Simulation summary

Q: What does binary-encounter-Bethe (BEB) theory on G0W0 levels//ωB97X-D3(BJ) give for gaseous SiCl2(OH2) (name: aquadichlorosilicon) (remark: not checked against measurements)?
A: The total electron impact ionisation cross-section at 70 eV is 12.9 Å², the total electron impact ionisation cross-section at 100 eV is 12.3 Å², the total electron impact ionisation cross-section at 200 eV is 9.48 Å², the total electron impact ionisation cross-section at 500 eV is 5.43 Å² and the total electron impact ionisation cross-section at 1000 eV is 3.26 Å².

Q: What does binary-encounter-Bethe (BEB) theory on G0W0 levels//ωB97X-D3(BJ) give for gaseous CBr (name: bromomethylidyne radical) (remark: not checked against measurements)?
A: The total electron impact ionisation cross-section at 70 eV is 6.01 Å², the total electron impact ionisation cross-section at 100 eV is 5.70 Å², the total electron impact ionisation cross-section at 200 eV is 4.35 Å², the total electron impact ionisation cross-section at 500 eV is 2.47 Å² and the total electron impact ionisation cross-section at 1000 eV is 1.48 Å².

Task: estimate the binary-encounter-Bethe (BEB) theory on G0W0 levels//ωB97X-D3(BJ) result for gaseous Zr(tBu)Cl3 (name: (tert-butyl)trichlorozirconium) (remark: not checked against measurements).
Answer: total electron impact ionisation cross-section at 70 eV 26.2 Å², total electron impact ionisation cross-section at 100 eV 25.2 Å², total electron impact ionisation cross-section at 200 eV 19.6 Å², total electron impact ionisation cross-section at 500 eV 11.3 Å² and total electron impact ionisation cross-section at 1000 eV 6.81 Å²

Q: What does binary-encounter-Bethe (BEB) theory on G0W0 levels//ωB97X-D3(BJ) give for gaseous HfPh(OMe)3 (name: trimethoxo(phenyl)hafnium) (remark: not checked against measurements)?
A: The total electron impact ionisation cross-section at 70 eV is 34.1 Å², the total electron impact ionisation cross-section at 100 eV is 33.3 Å², the total electron impact ionisation cross-section at 200 eV is 26.7 Å², the total electron impact ionisation cross-section at 500 eV is 15.8 Å² and the total electron impact ionisation cross-section at 1000 eV is 9.60 Å².